At the r2SCAN+D3(BJ)-ATM level, Cs₃CuF₆ [P1̄, #2] shows an enthalpy of formation of -2.58 eV per atom.
At the DFT-PBEsol level, AlLu₂Pt₂ [Immm, #71] (in the unit cell of Lu₂Ni₂Al) shows a lowest zone-center optical phonon frequency (negative if imaginary) of 97.52 cm-1.